compound	functional	complex binding energy [kJ mol⁻¹]	barrier to insertion [kJ mol⁻¹]	Δ_rE [kJ mol⁻¹]
insertion of SiF2 into the Cl3Si–I bond	OrbMol (a learned potential, on PBE0 structures)	10.26	57.16	-115.72
the insertion of SiH(NH2) into H3CH2Si-Cl	MP2 (Psi4)	10.77	31.58	-161.66
FH2Si-PH2 bond activation by insertion of CF(OCH3)	OrbMol (a learned potential, on PBE0 structures)	16.38	29.89	-135.27
the insertion of AlH into H3Ge-PH2	r2SCAN (PySCF)	49.72	1.21	-188.56
H3Si-AsH2 bond activation by insertion of Al(SiH3)	CCSD(T) at the basis limit	34.94	27.37	-159.41
H3Si-NH2 bond activation by insertion of GeH2	r2SCAN (PySCF)	86.72	-15.22	-120.56
insertion of SiFCl into the H3SiH2Si–Cl bond	CCSD(T) at the basis limit	16.06	42.79	-156.16
H3Ge-OH bond activation by insertion of AlH	HSE06 (PySCF)	57.68	-40.73	-262.85
insertion of AlBr into the H3Si–Cl bond	CCSD(T) at the basis limit	12.23	71.35	-136.78
insertion of SiCl2 into the H3Ge–Cl bond	r2SCAN (PySCF)	21.58	19.97	-194.17
the insertion of SiF2 into H3Si-F	CCSD(T) at the basis limit	12.95	61.26	-157.75
insertion of AlF into the H3Ge–Cl bond	MP2 (PySCF)	14.64	67.42	-179.36
the insertion of SiF2 into Cl3Si-Cl	HSE06 (Psi4)	1.15	64.72	-137.10
H3Sn-NH2 bond activation by insertion of AlCl	OrbMol (a learned potential, on PBE0 structures)	78.60	-19.29	-132.31
H3Si-SH bond activation by insertion of SiH(OH)	r2SCAN (PySCF)	38.01	-16.43	-206.44
H3Sn-AsH2 bond activation by insertion of AlF	ωB97M-V (PySCF)	11.34	89.78	-80.13
H3Si-OH bond activation by insertion of P(NH2)	CCSD(T) (PySCF, jul-cc-pV(D+d)Z)	-3.07	2.61	-126.68
H3Sn-NH2 bond activation by insertion of SiHF	OrbMol (a learned potential, on PBE0 structures)	119.61	-93.01	-271.47
H3Si-SH bond activation by insertion of AlCl	OrbMol (a learned potential, on PBE0 structures)	19.41	88.00	-116.06
H3Si-NH2 bond activation by insertion of SiCl(SiH3)	CCSD(T) at the basis limit	91.05	-31.58	-206.72
H3Si-PH2 bond activation by insertion of Si(OH)(NH2)	MP2 (PySCF)	8.52	79.24	-122.95
H3Ge-OH bond activation by insertion of GaH	OrbMol (a learned potential, on PBE0 structures)	27.76	28.64	-127.33
the insertion of AlH into H3Si-OCH3	r2SCAN (PySCF)	66.38	-34.14	-190.87
insertion of Al(CH3) into the H3SiH2Si–F bond	CCSD(T) at the basis limit	8.03	11.68	-191.25